Crystal  Space group  System  Method  Remark  Result
ZnInGaO4 (IGZO)  R3m  lead substitutional on gallium (Pb_Ga), ordered structure, charge state +1, phonon-carrier scattering neglected, defect concentration 1×10²⁰ cm⁻³, directionally averaged  r2SCAN + T-matrix and Boltzmann transport  this method missed its lab check on dopants that give free carriers; the real, disordered material conducts heat much less well  lattice thermal conductivity at 300 K with defect scattering from the mass difference only 19.9 W/mK
vapor-phase ligand metathesis of TaH(CH3)3Cl with SiH4 giving TaH2(CH3)3 and SiH3Cl  -  -  transition-state theory with Eckart tunneling on PBE0-D3(BJ)//ωB97X-D3(BJ)  not checked against measurements  log10 of the bimolecular rate constant in cm³/(molecule·s) at 100 °C (high-pressure limit) -24.8; log10 of the bimolecular rate constant in cm³/(molecule·s) at 200 °C (high-pressure limit) -22.5; log10 of the bimolecular rate constant in cm³/(molecule·s) at 300 °C (high-pressure limit) -20.9; log10 of the bimolecular rate constant in cm³/(molecule·s) at 400 °C (high-pressure limit) -19.8
α-quartz SiO2(10-10) (7.6 vicinal silanols nm⁻²)  -  band of the Si-O stretch of OH bonded to Si (one mode per cell) at the reacting site before the step O-H* + SiMe3(NMe2) → O-SiMe3* + HNMe2, 1.3 nm² surface cell  r2SCAN+rVV10  such values missed their lab check in r2SCAN+rVV10; less sure, as it couples to atoms that were held  harmonic frequency 908 cm^-1; harmonic frequency of the deuterated isotopologue (D replacing H) 904 cm^-1
AlN (aluminium nitride)  P63mc  ordered alloy with O substituting for 1 of 8 N atoms, wurtzite, charge-neutral Al8N7O supercell, space group P1, uniaxial tension along [0001], other stresses relaxed  HSE06 on r2SCAN geometries  the cell distorts with no load, and only one orientation of that was followed; a metastable form, as the cell has a lower one with no load; on a coarse k-mesh that may miss the band edges  E_LUMO − E_HOMO at the r²SCAN σ_max (0 in case of carrier doping by the impurity) 0.00 eV
amorphous In-Zn-O with In:Zn = 1:5  -  O atom (bonded to 4 Zn; 3.54 Å from the defect) (the lower in coupling of 2 such) at interstitial H (charge +1; as a hydroxyl; nearest metals Zn at 2.3 Å, Zn at 2.3 Å, Zn at 2.6 Å, Zn at 2.6 Å and Zn at 2.7 Å)  LAK on r2SCAN geometries  such values missed their lab check; a learned potential made the glass  nuclear quadrupole coupling constant C_Q of ¹⁷O 1.39 MHz
hydroxylated monoclinic ZrO2(-111) surface (4.5 bridging OH/nm²)  -  O atom (bonded to H and O, and to Zr of the surface; donating an H bond to O) of intact adsorbed H2O2, θ = 0.75 nm⁻²  r2SCAN ΔSCF on r2SCAN+rVV10 geometries  not checked against measurements; at best metastable, as a reacted form is lower; a bond of the surface opens; less sure, as electrons probably drifted into a level that the hole pulls down  O 1s CLS vs. gaseous H2O2 (O site bonded to H and O) -2.88 eV; final-state (core-hole screening) contribution to ΔEB(O 1s), ref. O bonded to H and O in gaseous H2O2 -2.57 eV
lone Mo adatom on two epitaxial Co monolayers strained to the in-plane lattice of the underlying Rh(111)  -  -  transition-state theory on RPBE with PBEsol's prefactor  not checked against measurements; it's partly embedded in the top layer; functionals disagree on its spin; the added element's arrangement is assumed  site-to-site jump frequency per path along the easiest direction at 25 °C 600 s⁻¹; site-to-site jump frequency per path along the easiest direction at 100 °C 56000 s⁻¹; site-to-site jump frequency per path along the easiest direction at 250 °C 1e+07 s⁻¹; site-to-site jump frequency per path along the easiest direction at 400 °C 1.8e+08 s⁻¹
glassy Ga2O3  -  Ga atom (bonded to 4 O; 3.63 Å from the defect) at an O vacancy (charge 0; the missing O was bonded to 2 Ga; nearest metals Ga at 1.4 Å, Ga at 1.6 Å, Ga at 2.7 Å, Ga at 3.6 Å and Ga at 3.6 Å)  HSE06 on r2SCAN geometries  such values missed their lab check; a learned potential made the glass  ⁷¹Ga NMR quadrupolar coupling parameter C_Q -12.7 MHz
O vacancy with added H near the amorphous Al2O3/amorphous SiO2 interface  -  z = 1.7 Å into amorphous SiO2, with z = 0 at interface 1  HISS  one site in one model; not checked against measurements  E_reaction (passivation, H2 reservoir) at EF = E_midgap of amorphous Al2O3, negative for exothermic -1.57 eV
Si3Ge (P-4m2) with a substitutional Bi concentration of 3.8×10²⁰/cm³ (3.12% of Ge lattice sites)  -  chemically ordered alloy, periodic neutral impurities, r2SCAN lattice of the undoped host, spin-orbit coupling neglected  HSE06 on r2SCAN geometries  not checked against measurements  conduction band edge shift ΔEc on doping (lowest split level) -0.157 eV; spectral weight of the lowest level of the split conduction band edge 87 %; change in energy on doping of the second-lowest level arising from the conduction band edge splitting 0.234 eV; spectral weight carried by the second-lowest level arising from the conduction-band-edge splitting 8 %
the first transition state in the aqueous cleavage of the Si-O bond of Si(OH)3-OSi(OH)2F (a cluster model of SiO2) by acid hydrolysis with H3O⁺  -  3 further explicit waters, etchant at 1 mol/L, associative path; at this point: Si-O forms and H transfer  ωB97M-V/SMD//B3LYP-D4  -  Si–O(leaving group) Wiberg bond index 0.70; IAO partial charge of the central Si 1.94 e; IAO charge q(O) of the leaving atom -1.02 e; Wiberg bond index of the forming Si–O bond 0.19
yttrium- and tungsten-doped TiO2 anatase (2 Y and 1 W in place of titanium in 16 formula units)  -  lowest-energy config. found, stress = 0, SG P1, ideal anatase axes, a ≤ b, single domain, const. strain, T = 0 K  DFT-LDA  the same calculation in r2SCAN+rVV10 missed its lab check; the cell is polar, so this may be a frozen ferroelectric's response  ⟨εs⟩ 38.6; static relative permittivity along the a axis 47.2; static κ along the b axis 46.5; static permittivity parallel to the c axis 22.1
anatase TiO2(001) fluorinated to 4.7 terminal F per nm², following replacement of 0.8 O per nm² with 2 F apiece  -  1.28 nm² supercell  r2SCAN+rVV10  a rebuilt layer, which a real surface needn't reach  Q_Bader (mean) of added F bound to 1 Ti -0.59 e; mean F-Ti bond length for added fluorine bonded to 1 Ti 1.750 Å
Pca2₁ Hf0.5Zr0.5O2 with Ga on 3.12% and P on 3.12% of the cation sites  -  zero stress, single Hf15Zr15GaPO64 SQS cell, homogeneous polarization switching with polar and spacer layers interchanged  r²SCAN  the same calculation in r2SCAN+rVV10 missed its lab check; another path to the same state is lower; real films switch at far lower fields  intrinsic coercive field from max. dE/dP along the path, forward switching 27.7 MV/cm; intrinsic switching field from the maximum slope of the energy path, backward 24.0 MV/cm
amorphous Ga-Zn-O with Ga:Zn = 2:1  -  O atom (of a hydroxyl; neighbours Ga at 1.89 Å (which has 4 O), Zn at 2.15 Å (4 O), Zn at 2.15 Å (5 O); H at 0.977 Å; 0.98 Å from the defect) at interstitial H (charge +1; as a hydroxyl; nearest metals Ga at 2.3 Å, Zn at 2.6 Å, Zn at 2.6 Å, Ga at 3.1 Å and Zn at 3.1 Å)  r2SCAN ΔSCF  a learned potential made the glass; without the cell's charged background, about 0.2 eV higher per unit of positive charge  O 1s XPS binding energy shift vs. the mean over O atoms in the defect-free film 1.80 eV
the gas-phase dissociative ionization e⁻ + Cu(nacnac)(PF3) → Cu(PF3)⁺ + nacnac + 2 e⁻  -  nacnac: N,N'-dimethyl-2,4-pentanediiminato  ωB97M-V//ωB97X-D3(BJ)  not checked against measurements  thermodynamic threshold energy at 0 K 10.79 eV